With r²SCAN, we obtain for SrHfN₂ in #129 a crystal density of 7.33 g/cm³, an E_compound − E_competing phases of -93 meV atom⁻¹ and a cohesive energy of 6.05 eV per atom.